{"compound": "H2SO4-promoted aqueous-phase hydrolysis of the Si-O linkage in the Si(OSiH3)2F-OSiH3 cluster representing SiO2", "system": "3 further explicit waters, etchant at 1 mol/L, its parts already together, associative path", "method": "PBE0-D3(BJ)/SMD//B3LYP-D4", "remark": "this method missed its lab check", "ΔG(separated reactants → reactant complex) at 25 °C [kJ/mol]": 32.9, "activation free energy from the separated reactants to the first transition state (Si–O bond formation) at 25 °C [kJ/mol]": 69.5, "Gibbs free energy of the first intermediate (adduct) relative to the separated reactants at 25 °C [kJ/mol]": 62.9, "relative Gibbs energy of TS2 (2 H transfers, 25 °C, separated reactants = 0) [kJ/mol]": 74.4, "G(INT2, adduct) − G(separated reactants) at 25 °C [kJ/mol]": 66.5, "G_rel of the 3rd TS (Si-O bond-breaking step, T = 25 °C, zero at isolated reactants) [kJ/mol]": 71.2}
{"compound": "aqueous reaction Si(OH)3-NHSiH3 + OH⁻ (Si–N scission, SiN_x cluster model)", "system": "3 further explicit waters, etchant at 1 mol/L, associative path", "method": "DLPNO-CCSD(T)/CBS//B3LYP-D4 plus ωB97M-V/SMD solvation", "remark": "this method missed its lab check", "ΔG(separated reactants → reactant complex) at 25 °C [kJ/mol]": -10.1, "activation free energy from the separated reactants to the first transition state (Si–O bond formation) at 25 °C [kJ/mol]": 40.7, "Gibbs free energy of the first intermediate (adduct) relative to the separated reactants at 25 °C [kJ/mol]": 11.1, "Gibbs energy ΔG of transition state 2 (transfer of hydrogen) relative to the infinitely separated reactants at 25 °C [kJ/mol]": 50.0, "G(INT2, adduct) − G(separated reactants) at 25 °C [kJ/mol]": 35.8, "G_rel of the 3rd TS (Si-N bond-breaking step, T = 25 °C, zero at isolated reactants) [kJ/mol]": 39.3}
{"compound": "aqueous reaction Si(NH2)2F-NHSiH3 + HF2⁻ (Si–N scission, SiN_x cluster model)", "system": "2 further explicit waters, etchant at 1 mol/L, associative path", "method": "LC-ωPBE-D3(BJ)/SMD//B3LYP-D4", "remark": "this method missed its lab check", "ΔG(separated reactants → reactant complex) at 25 °C [kJ/mol]": 23.7, "activation free energy from the separated reactants to the first transition state (Si–F bond formation) at 25 °C [kJ/mol]": 50.7, "Gibbs free energy of the first intermediate (adduct) relative to the separated reactants at 25 °C [kJ/mol]": 12.5, "relative Gibbs energy of TS2 (2 H transfers, 25 °C, separated reactants = 0) [kJ/mol]": 12.4, "G(INT2, adduct) − G(separated reactants) at 25 °C [kJ/mol]": -27.3, "Gibbs free energy of TS3 (Si-F bond formation) relative to the separated reactants at 25 °C [kJ/mol]": 34.5}
{"compound": "aqueous reaction Zn(OH)(H2O)2-OGa(OH)2(H2O) + HF (Zn-O scission, cluster model of In, Ga, Zn or Sn oxide, e.g. IGZO, ITO)", "system": "3 further explicit waters, etchant at 1 mol/L, a path on which the metal first binds the new group", "method": "LC-ωPBE-D3(BJ)/SMD//B3LYP-D4", "remark": "this method missed its lab check; includes the metal's uptake of water; the metal may hold too few waters; forms with a further bridge, which can be much lower, were left out", "ΔG(separated reactants → reactant complex) at 25 °C [kJ/mol]": -24.5, "activation free energy from the separated reactants to the first transition state (Zn–F bond formation) at 25 °C [kJ/mol]": -8.1, "G_rel of the intermediate after coordination of a new non-water ligand to the metal and before bond cleavage (25 °C, reference: separated reactants) [kJ/mol]": -30.2, "ΔG‡(TS2) with respect to the separated reactants for Zn–O bond scission at 25 °C [kJ/mol]": -2.2, "product-complex free energy at 25 °C, referenced to the free reactants [kJ/mol]": -24.4}
{"compound": "Si-C bond-breaking step in the wet etch of SiF3-CH3 (cluster model of an organosilicate low-k dielectric) by aqueous OH⁻ with N(CH3)4⁺", "system": "3 further explicit waters, etchant at 1 mol/L, its parts already together, associative path", "method": "r2SCAN-D4/SMD//B3LYP-D4", "remark": "this method missed its lab check", "ΔG(separated reactants → reactant complex) at 25 °C [kJ/mol]": 32.1, "relative Gibbs energy of TS1 (Si-O bond forming and H transfer, 25 °C, separated reactants taken as zero) [kJ/mol]": 37.7, "Gibbs free energy of the intermediate (adduct) relative to the separated reactants at 25 °C [kJ/mol]": -46.3, "Gibbs energy of the second transition state relative to the separated reactants (Si-O forms, Si-C breaks and H transfer, 25 °C) [kJ/mol]": 84.7, "product-complex free energy at 25 °C, referenced to the free reactants [kJ/mol]": -149.9}
{"compound": "the aqueous cleavage of the Si-Ge bond of SiH(GeH3)2-GeH3 (a cluster model of SiGe) by HF", "system": "3 further explicit waters, etchant at 1 mol/L, associative path", "method": "ωB97M-V/SMD//B3LYP-D4", "remark": "this method missed its lab check", "ΔG(separated reactants → reactant complex) at 25 °C [kJ/mol]": 28.8, "Gibbs free energy of the first intermediate (adduct) relative to the separated reactants at 25 °C [kJ/mol]": 82.8, "relative Gibbs energy of TS2 (Si-Ge cleavage and H transfer, 25 °C, separated reactants = 0) [kJ/mol]": 105.8, "Gibbs free energy change at 25 °C from the separated reactants to the second intermediate, with the bond broken and a new group bonded to the central atom [kJ/mol]": 97.0, "product-complex free energy at 25 °C, referenced to the free reactants [kJ/mol]": -32.8}
{"compound": "Ge-H oxidation of Ge(GeH3)2(OH)-H (Ge cluster model) by CH3COOOH(aq)", "system": "3 further explicit waters, etchant at 1 mol/L, one-step oxidation", "method": "r2SCAN-D4/SMD//B3LYP-D4", "remark": "this method missed its lab check", "ΔG(separated reactants → reactant complex) at 25 °C [kJ/mol]": 15.0, "free energy of activation (ΔG‡) measured from the separate reactants for rupture of the Ge-H and O-O bonds to give new Ge-O and H-O bonds at 25 °C [kJ/mol]": 52.8, "product-complex free energy at 25 °C, referenced to the free reactants [kJ/mol]": -363.8}
{"compound": "SiF3–OSiF3 + H2O (aqueous Si–O cleavage, SiO2 cluster model)", "system": "3 further explicit waters, in pure water, associative path", "method": "PBE0-D3(BJ)/SMD//B3LYP-D4", "remark": "this method missed its lab check", "ΔG(separated reactants → reactant complex) at 25 °C [kJ/mol]": 20.8, "activation free energy from the separated reactants to the first transition state (Si–O bond formation) at 25 °C [kJ/mol]": 24.2, "Gibbs free energy of the first intermediate (adduct) relative to the separated reactants at 25 °C [kJ/mol]": -8.2, "G(INT2, adduct) − G(separated reactants) at 25 °C [kJ/mol]": -7.9, "G(TS3, Si-O breaking + H transfer) − G(separated reactants) at 25 °C [kJ/mol]": 15.4, "product-complex free energy at 25 °C, referenced to the free reactants [kJ/mol]": -0.5}
{"compound": "the aqueous cleavage of the Nb-N bond of NbO(OH)2-NHNbO(OH)2 (a cluster model of the oxidised surface of a nitride of Nb) by F⁻", "system": "3 further explicit waters, etchant at 1 mol/L, a path on which the metal first binds the new group", "method": "PBE0-D3(BJ)/SMD//B3LYP-D4", "remark": "this method missed its lab check; includes the metal's uptake of water; the metal may hold too few waters; forms with a further bridge, which can be much lower, were left out", "ΔG(separated reactants → reactant complex) at 25 °C [kJ/mol]": -42.9, "activation free energy from the separated reactants to the first transition state (Nb–F bond formation) at 25 °C [kJ/mol]": -32.3, "G_rel of the intermediate after coordination of a new non-water ligand to the metal and before bond cleavage (25 °C, reference: separated reactants) [kJ/mol]": -77.3, "product-complex free energy at 25 °C, referenced to the free reactants [kJ/mol]": -115.3}
{"compound": "HF-mediated Sn–O bond scission in the SnO2 model cluster Sn(OH)3-OSn(OH)3 in water", "system": "4 further explicit waters, etchant at 1 mol/L, a path on which the metal first binds the new group", "method": "ωB97M-V/C-PCM//B3LYP-D4", "remark": "this method missed its lab check; includes the metal's uptake of water; the metal may hold too few waters; forms with a further bridge, which can be much lower, were left out", "ΔG(separated reactants → reactant complex) at 25 °C [kJ/mol]": -109.3, "relative Gibbs energy of TS1 (Sn-F bond forming and H transfer, 25 °C, separated reactants taken as zero) [kJ/mol]": -73.6, "G_rel of the intermediate after coordination of a new non-water ligand to the metal and before bond cleavage (25 °C, reference: separated reactants) [kJ/mol]": -142.8, "ΔG‡(TS2) with respect to the separated reactants for Sn–O bond scission at 25 °C [kJ/mol]": -80.0, "product-complex free energy at 25 °C, referenced to the free reactants [kJ/mol]": -93.9}
{"compound": "SiH2(OH)–OSiH3 + F⁻ reaction in water (Si–O cleavage, cluster model of HSQ)", "system": "3 further explicit waters, etchant at 1 mol/L, associative path", "method": "r2SCAN-D4/SMD//B3LYP-D4", "remark": "this method missed its lab check", "ΔG(separated reactants → reactant complex) at 25 °C [kJ/mol]": 17.2, "activation free energy from the separated reactants to the first transition state (Si–F bond formation) at 25 °C [kJ/mol]": 38.3, "Gibbs free energy of the intermediate (adduct) relative to the separated reactants at 25 °C [kJ/mol]": 19.9, "product-complex free energy at 25 °C, referenced to the free reactants [kJ/mol]": 27.0}
{"compound": "Si(SiH3)(OH)2-SiH3 + H2O (F⁻-assisted aqueous Si–Si cleavage, Si cluster model)", "system": "3 further explicit waters, etchant at 1 mol/L, associative path", "method": "ωB97M-V/SMD//B3LYP-D4", "remark": "this method missed its lab check", "ΔG(separated reactants → reactant complex) at 25 °C [kJ/mol]": 11.5, "relative Gibbs energy of TS1 (Si-O bond forming and H transfer, 25 °C, separated reactants taken as zero) [kJ/mol]": 70.6, "Gibbs free energy of the first intermediate (adduct) relative to the separated reactants at 25 °C [kJ/mol]": 63.7, "G_rel of the second TS (Si–Si bond rupture, 25 °C, zero at the isolated reactants) [kJ/mol]": 66.0, "Gibbs free energy change at 25 °C from the separated reactants to the second intermediate, with the bond broken and a new group bonded to the central atom [kJ/mol]": 42.1, "ΔG(separated reactants → TS3) at 25 °C with 2 H transfers in TS3 [kJ/mol]": 43.5}
{"compound": "aqueous cleavage of the In-O bond of In(OH)2(H2O)-OSn(OH)3 (a cluster model of an oxide of In, Ga, Zn or Sn, such as IGZO or ITO) by oxalic acid", "system": "3 further explicit waters, etchant at 1 mol/L, a path on which the metal first binds the new group", "method": "LC-ωPBE-D3(BJ)/SMD//B3LYP-D4", "remark": "this method missed its lab check; includes the metal's uptake of water; the metal may hold too few waters; forms with a further bridge, which can be much lower, were left out", "ΔG(separated reactants → reactant complex) at 25 °C [kJ/mol]": -10.0, "activation free energy from the separated reactants to the first transition state (In–O bond formation) at 25 °C [kJ/mol]": 33.5, "free-energy difference at 25 °C (first intermediate, with the bond intact and a non-water entering group attached to the metal, minus separated reactants) [kJ/mol]": -57.8, "Gibbs free energy of the second intermediate (bond intact, new non-water ligand on the metal) relative to the separated reactants at 25 °C [kJ/mol]": -73.5, "G_rel of the 3rd TS (In-O bond-breaking step, T = 25 °C, zero at isolated reactants) [kJ/mol]": -23.1, "product-complex free energy at 25 °C, referenced to the free reactants [kJ/mol]": -31.9}
{"compound": "reaction of H3O⁺(aq) with the TiO2 model cluster Ti(OH)3-OTi(OH)3 that hydrolyzes the Ti–O bond", "system": "3 further explicit waters, etchant at 1 mol/L, hydrolysis", "method": "PBE0-D3(BJ)/SMD//B3LYP-D4", "remark": "this method missed its lab check; includes the metal's uptake of water; the metal may hold too few waters; forms with a further bridge, which can be much lower, were left out", "ΔG(separated reactants → reactant complex) at 25 °C [kJ/mol]": 2.3, "transition-state Gibbs energy with respect to the separated reactants (Ti–O scission, 25 °C) [kJ/mol]": 45.2, "product-complex free energy at 25 °C, referenced to the free reactants [kJ/mol]": 32.0}
{"compound": "the aqueous cleavage of the Si-Cl bond of Si(OH)3-Cl by F⁻", "system": "3 further explicit waters, etchant at 1 mol/L, associative path", "method": "r2SCAN-D4/SMD//B3LYP-D4", "remark": "this method missed its lab check", "ΔG(separated reactants → reactant complex) at 25 °C [kJ/mol]": -4.1, "activation free energy from the separated reactants to the first transition state (Si–F bond formation) at 25 °C [kJ/mol]": 20.3, "Gibbs free energy of the intermediate (adduct) relative to the separated reactants at 25 °C [kJ/mol]": -9.6, "ΔG‡(TS2) with respect to the separated reactants for Si–Cl bond scission at 25 °C [kJ/mol]": -6.8, "product-complex free energy at 25 °C, referenced to the free reactants [kJ/mol]": -81.1}
{"compound": "splitting of the silicon–hydrogen bond of Si(SiH3)(OH)2–H (a cluster mimicking silicon) by the F⁻ anion in water", "system": "3 further explicit waters, etchant at 1 mol/L, associative path", "method": "LC-ωPBE-D3(BJ)/SMD//B3LYP-D4", "remark": "this method missed its lab check", "ΔG(separated reactants → reactant complex) at 25 °C [kJ/mol]": 20.0, "activation free energy from the separated reactants to the first transition state (Si–F bond formation) at 25 °C [kJ/mol]": 41.1, "Gibbs free energy of the first intermediate (adduct) relative to the separated reactants at 25 °C [kJ/mol]": 33.2, "ΔG‡(TS2) with respect to the separated reactants for Si–H bond scission at 25 °C [kJ/mol]": 76.5, "Gibbs free energy change at 25 °C from the separated reactants to the second intermediate, with the bond broken and a new group bonded to the central atom [kJ/mol]": 72.8, "ΔG(TS3, H transfer) vs. separated reactants at 25 °C [kJ/mol]": 80.4}
{"compound": "aqueous-phase splitting of the Ga(OH)2(H2O)-OIn(OH)2(H2O) cluster at its Ga-O linkage by H3PO4 (model for IGZO, ITO and other In, Ga, Zn or Sn oxides)", "system": "3 further explicit waters, etchant at 1 mol/L, a path on which the metal first binds the new group", "method": "ωB97M-V/SMD//B3LYP-D4", "remark": "this method missed its lab check; includes the metal's uptake of water; the metal may hold too few waters; forms with a further bridge, which can be much lower, were left out", "ΔG(separated reactants → reactant complex) at 25 °C [kJ/mol]": -58.1, "relative Gibbs energy of TS1 (Ga-O bond forming and H transfer, 25 °C, separated reactants taken as zero) [kJ/mol]": -43.8, "G_rel of the intermediate after coordination of a new non-water ligand to the metal and before bond cleavage (25 °C, reference: separated reactants) [kJ/mol]": -81.0, "ΔG‡(TS2) with respect to the separated reactants for Ga–O bond scission at 25 °C [kJ/mol]": -33.0, "product-complex free energy at 25 °C, referenced to the free reactants [kJ/mol]": -61.8}
{"compound": "the aqueous cleavage of the Ge-H bond of GeH(GeH3)2-H (a cluster model of germanium) by HF", "system": "2 further explicit waters, etchant at 1 mol/L, direct path with no adduct", "method": "r2SCAN-D4/SMD//B3LYP-D4", "remark": "this method missed its lab check", "ΔG(separated reactants → reactant complex) at 25 °C [kJ/mol]": 25.7, "ΔG(separated reactants → TS) at 25 °C for Ge–H rupture accompanied by Ge–F formation and H transfer [kJ/mol]": 136.1, "product-complex free energy at 25 °C, referenced to the free reactants [kJ/mol]": 18.0}
{"compound": "the aqueous cleavage of the Si-C bond of Si(OH)F2-CH3 (a cluster model of a low-k organosilicate) by OH⁻", "system": "3 further explicit waters, etchant at 1 mol/L, associative path", "method": "DLPNO-CCSD(T)/CBS//B3LYP-D4 plus ωB97M-V/SMD solvation", "remark": "this method missed its lab check", "ΔG(separated reactants → reactant complex) at 25 °C [kJ/mol]": -25.0, "free energy of activation from the separated reactants to the first transition state at 25 °C (Si–O bond formation with 2 hydrogen transfers) [kJ/mol]": 42.0, "Gibbs free energy of the intermediate (adduct) relative to the separated reactants at 25 °C [kJ/mol]": -28.3, "G(TS2) − ΣG(isolated reactants) for Si–C breaking with 2 H transfers at 25 °C [kJ/mol]": 127.2, "product-complex free energy at 25 °C, referenced to the free reactants [kJ/mol]": -135.7}
{"compound": "aqueous cleavage of the Si-O bond of SiH-O at a corner of the cage Si4O6, whose other corners bear H (a cluster model of hydrogen silsesquioxane) by acid hydrolysis with H3O⁺", "system": "3 further explicit waters, etchant at 1 mol/L, associative path", "method": "ωB97M-V/SMD//B3LYP-D4", "remark": "this method missed its lab check; probably too high, as the hydronium must stay beside the bond", "ΔG(separated reactants → reactant complex) at 25 °C [kJ/mol]": 38.7, "activation free energy from the separated reactants to the first transition state (Si–O bond formation) at 25 °C [kJ/mol]": 62.0, "Gibbs free energy of the intermediate (adduct) relative to the separated reactants at 25 °C [kJ/mol]": 58.3, "Gibbs free energy of TS2 (Si–O bond cleavage with 2 H transfers) relative to the separated reactants at 25 °C [kJ/mol]": 62.6, "product-complex free energy at 25 °C, referenced to the free reactants [kJ/mol]": -21.4}
{"compound": "Ge-Si bond breaking by OH⁻(aq) in SiGe modeled as a GeH3-SiH3 cluster", "system": "3 further explicit waters, etchant at 1 mol/L, direct path with no adduct", "method": "r2SCAN-D4/SMD//B3LYP-D4", "remark": "this method missed its lab check", "ΔG(separated reactants → reactant complex) at 25 °C [kJ/mol]": 30.5, "ΔG(TS1) vs. separated reactants (Ge-O forms, Ge-Si breaks, 25 °C) [kJ/mol]": 115.6, "ΔG of the intermediate vs. separated reactants (bond broken, new group bound to the center, 25 °C) [kJ/mol]": 102.1, "Gibbs energy ΔG of transition state 2 (transfer of hydrogen) relative to the infinitely separated reactants at 25 °C [kJ/mol]": 98.0, "product-complex free energy at 25 °C, referenced to the free reactants [kJ/mol]": 19.0}
{"compound": "Si–H bond rupture in aqueous medium with F⁻ as the etching species (SiGe represented by the cluster Si(GeH3)(OH)2–H)", "system": "3 further explicit waters, etchant at 1 mol/L, associative path", "method": "DLPNO-CCSD(T)/CBS//B3LYP-D4 plus ωB97M-V/SMD solvation", "remark": "this method missed its lab check", "ΔG(separated reactants → reactant complex) at 25 °C [kJ/mol]": 20.9, "activation free energy from the separated reactants to the first transition state (Si–F bond formation) at 25 °C [kJ/mol]": 40.1, "Gibbs free energy of the first intermediate (adduct) relative to the separated reactants at 25 °C [kJ/mol]": 25.3, "ΔG‡(TS2) with respect to the separated reactants for Si–H bond scission at 25 °C [kJ/mol]": 80.1, "Gibbs free energy change at 25 °C from the separated reactants to the second intermediate, with the bond broken and a new group bonded to the central atom [kJ/mol]": 63.7, "ΔG(TS3, H transfer) vs. separated reactants at 25 °C [kJ/mol]": 79.2}
{"compound": "aqueous cleavage of the Si-H bond of Si(AsH2)(SiH3)(OH)-H (a cluster model of silicon with arsenic) by F⁻", "system": "3 further explicit waters, etchant at 1 mol/L, associative path", "method": "PBE0-D3(BJ)/SMD//B3LYP-D4", "remark": "this method missed its lab check", "ΔG(separated reactants → reactant complex) at 25 °C [kJ/mol]": 17.0, "activation free energy from the separated reactants to the first transition state (Si–F bond formation) at 25 °C [kJ/mol]": 47.6, "Gibbs free energy of the first intermediate (adduct) relative to the separated reactants at 25 °C [kJ/mol]": 28.7, "ΔG‡(TS2) with respect to the separated reactants for Si–H bond scission at 25 °C [kJ/mol]": 85.1, "Gibbs free energy change at 25 °C from the separated reactants to the second intermediate, with the bond broken and a new group bonded to the central atom [kJ/mol]": 59.8, "product-complex free energy at 25 °C, referenced to the free reactants [kJ/mol]": -36.4}
{"compound": "Si–N scission by HF2⁻(aq) at Si(OH)2-NH in cyclo-Si(OH)2NH(SiH2NH) (Si3N4 cluster model)", "system": "3 further explicit waters, etchant at 1 mol/L, associative path", "method": "DLPNO-CCSD(T)/CBS//B3LYP-D4 plus ωB97M-V/SMD solvation", "remark": "this method missed its lab check", "ΔG(separated reactants → reactant complex) at 25 °C [kJ/mol]": 29.0, "activation free energy from the separated reactants to the first transition state (Si–F bond formation) at 25 °C [kJ/mol]": 47.4, "Gibbs free energy of the intermediate (adduct) relative to the separated reactants at 25 °C [kJ/mol]": -69.0, "ΔG‡(TS2) with respect to the separated reactants for Si–N bond scission at 25 °C [kJ/mol]": -51.4, "product-complex free energy at 25 °C, referenced to the free reactants [kJ/mol]": -110.3}
{"compound": "aqueous cleavage of the Sn-O bond of Sn(OH)3-OIn(OH)2(H2O) (a cluster model of an oxide of In, Ga, Zn or Sn, such as IGZO or ITO) by HF with H3O⁺", "system": "3 further explicit waters, etchant at 1 mol/L, its parts already together, a path on which the metal first binds the new group", "method": "ωB97M-V/C-PCM//B3LYP-D4", "remark": "this method missed its lab check; includes the metal's uptake of water; the metal may hold too few waters; forms with a further bridge, which can be much lower, were left out", "ΔG(separated reactants → reactant complex) at 25 °C [kJ/mol]": -155.4, "activation free energy from the separated reactants to the first transition state (Sn–F bond formation) at 25 °C [kJ/mol]": -129.8, "G_rel of the intermediate after coordination of a new non-water ligand to the metal and before bond cleavage (25 °C, reference: separated reactants) [kJ/mol]": -193.2, "ΔG‡(TS2) with respect to the separated reactants for Sn–O bond scission at 25 °C [kJ/mol]": -146.2, "product-complex free energy at 25 °C, referenced to the free reactants [kJ/mol]": -151.0}
{"compound": "Si–O bond cleavage in the silicon oxynitride cluster model Si(NH2)3-OSiH3 by HF together with H3O⁺ in aqueous solution", "system": "3 further explicit waters, etchant at 1 mol/L, its parts already together, associative path", "method": "ωB97M-V/C-PCM//B3LYP-D4", "remark": "this method missed its lab check", "ΔG(separated reactants → reactant complex) at 25 °C [kJ/mol]": -44.3, "free energy of activation from the separated reactants to the first transition state at 25 °C (Si–F bond formation with 2 hydrogen transfers) [kJ/mol]": -28.5, "Gibbs free energy of the first intermediate (adduct) relative to the separated reactants at 25 °C [kJ/mol]": -67.0, "G(INT2, adduct) − G(separated reactants) at 25 °C [kJ/mol]": -122.2, "Gibbs free energy of TS3 (Si-O bond formation) relative to the separated reactants at 25 °C [kJ/mol]": -84.7, "G(INT3, adduct) − G(separated reactants) at 25 °C [kJ/mol]": -110.8}
{"compound": "the aqueous cleavage of the Si-Cl bond of Si(SiH3)3-Cl (a cluster model of silicon after a halogen's etch) by F⁻", "system": "3 further explicit waters, etchant at 1 mol/L, associative path", "method": "PBE0-D3(BJ)/SMD//B3LYP-D4", "remark": "this method missed its lab check", "ΔG(separated reactants → reactant complex) at 25 °C [kJ/mol]": 35.8, "Gibbs free energy of the intermediate (adduct) relative to the separated reactants at 25 °C [kJ/mol]": -12.2, "product-complex free energy at 25 °C, referenced to the free reactants [kJ/mol]": -24.1}
{"compound": "wet-etch step in which aqueous OH⁻ cleaves the Ge-H bond of the Ge cluster model GeH(GeH3)2-H", "system": "6 further explicit waters, etchant at 1 mol/L, direct path with no adduct", "method": "PBE0-D3(BJ)/SMD//B3LYP-D4", "remark": "this method missed its lab check", "ΔG(separated reactants → reactant complex) at 25 °C [kJ/mol]": 26.7, "ΔG of the intermediate vs. separated reactants (bond broken, new group bound to the center, 25 °C) [kJ/mol]": 109.8, "Gibbs energy ΔG of transition state 2 (transfer of hydrogen) relative to the infinitely separated reactants at 25 °C [kJ/mol]": 109.7, "product-complex free energy at 25 °C, referenced to the free reactants [kJ/mol]": 27.0}
{"compound": "aqueous SiH3-Cl + HF reaction (Si-Cl cleavage)", "system": "3 further explicit waters, etchant at 1 mol/L, associative path", "method": "PBE0-D3(BJ)/SMD//B3LYP-D4", "remark": "this method missed its lab check", "ΔG(separated reactants → reactant complex) at 25 °C [kJ/mol]": 24.3, "free energy of activation from the separated reactants to the first transition state at 25 °C (Si–F bond formation with 2 hydrogen transfers) [kJ/mol]": 26.8, "Gibbs free energy of the intermediate (adduct) relative to the separated reactants at 25 °C [kJ/mol]": 12.5, "product-complex free energy at 25 °C, referenced to the free reactants [kJ/mol]": -7.8}
{"compound": "the aqueous cleavage of the Si-O bond of Si(OH)3-OSi(OH)F2 (a cluster model of SiO2) by acid hydrolysis with H3O⁺", "system": "3 further explicit waters, etchant at 1 mol/L, associative path", "method": "ωB97M-V/C-PCM//B3LYP-D4", "remark": "this method missed its lab check; probably too high, as the hydronium must stay beside the bond", "ΔG(separated reactants → reactant complex) at 25 °C [kJ/mol]": 30.3, "Gibbs free energy of the first intermediate (adduct) relative to the separated reactants at 25 °C [kJ/mol]": 72.2, "G(INT2, adduct) − G(separated reactants) at 25 °C [kJ/mol]": 86.8, "product-complex free energy at 25 °C, referenced to the free reactants [kJ/mol]": 52.6}
{"compound": "Si-N bond scission by aqueous H3PO4 in Si(OH)3-NHSi(OH)3 (a model cluster for Si3N4)", "system": "3 further explicit waters, etchant at 1 mol/L, associative path", "method": "ωB97M-V/SMD//B3LYP-D4", "remark": "this method missed its lab check", "ΔG(separated reactants → reactant complex) at 25 °C [kJ/mol]": 20.5, "activation free energy from the separated reactants to the first transition state (Si–O bond formation) at 25 °C [kJ/mol]": 33.4, "Gibbs free energy of the intermediate (adduct) relative to the separated reactants at 25 °C [kJ/mol]": 16.1, "ΔG‡(TS2) with respect to the separated reactants for Si–N bond scission at 25 °C [kJ/mol]": 34.2, "product-complex free energy at 25 °C, referenced to the free reactants [kJ/mol]": -48.8}
{"compound": "wet-etch step in which HF and H3O⁺ in water jointly break the Si-O bond of the SiO2 cluster model SiF3-OSiH3", "system": "3 further explicit waters, etchant at 1 mol/L, its parts already together, associative path", "method": "r2SCAN-D4/SMD//B3LYP-D4", "remark": "this method missed its lab check", "ΔG(separated reactants → reactant complex) at 25 °C [kJ/mol]": 25.1, "relative Gibbs energy of TS1 (Si-F bond forming and H transfer, 25 °C, separated reactants taken as zero) [kJ/mol]": 36.6, "Gibbs free energy of the first intermediate (adduct) relative to the separated reactants at 25 °C [kJ/mol]": 22.4, "Gibbs energy ΔG of transition state 2 (transfer of hydrogen) relative to the infinitely separated reactants at 25 °C [kJ/mol]": 33.2, "G(INT2, adduct) − G(separated reactants) at 25 °C [kJ/mol]": 33.7, "G_rel of the 3rd TS (Si-O bond-breaking step, T = 25 °C, zero at isolated reactants) [kJ/mol]": 45.7}